Calculated properties

CuIn11O48W12 (space group Cm, #8) | r²SCAN+U | volume: 12.0 A^3/atom